{"formula": "surface-fluorinated (-111)-oriented monoclinic HfO2 (fluorine areal density 18.3 nm⁻²)", "case": "surface Hf atom (bonded to 4 F and 4 O; 2.2 Å below the adsorbate-free surface's top heavy atom; one of 2 alike) beside intact adsorbed benzotriazole, coverage 0.76 × 10¹⁴ cm⁻²", "xc": "r2SCAN on r2SCAN+rVV10 geometries", "remark": "the surface is metastable, as it has a lower form; a bond of the surface opens", "Hf Bader charge (ground state) [e]": 2.73, "Bader atomic charge q(Hf) in the core-hole final state, hole charge counted [e]": 2.93}